Simulation summary

Formula  Space group  System  Functional  Energy of formation [eV/atom]
Cd5SSe4  P3m1  -  HSE06+D3  -0.69
TiSn2O4  Pbam  -  r2SCAN+rVV10  -2.26
MoSe4W  Pmma  -  r2SCAN+rVV10  -0.69
As23Br23S24Se2  P1  no spin  HSE06+D3  -0.26
C6PbTe4TlZr12  P-6  -  r²SCAN  -0.93
Sn3O2Br2  P21/m  -  r2SCAN+rVV10  -1.12
B3Cs3Se4Te2  C2/c  -  r2SCAN+rVV10  -0.66
C4ScTaW2  Pmmn  -  r²SCAN  -0.48
Be3Cu2Ni4Si3  P-3m1  -  r²SCAN  -0.35
BeCd15Cu8In8S32  P-4  -  r2SCANh  -0.76
MgNa2S4Si  I-42m  -  r2SCAN+rVV10  -1.29
MnN  R-3c  -  r²SCAN  -0.40
Mo3Se10Te2V3  P31m  -  r²SCAN  -0.71
C2OPb2Ti4  P-3m1  -  r²SCAN  -1.10
W2MoZn3Al6  P21/m  -  r2SCAN+rVV10  -0.18
CaK2Mn4NaO16SrY3  P-1  -  r²SCAN  -2.69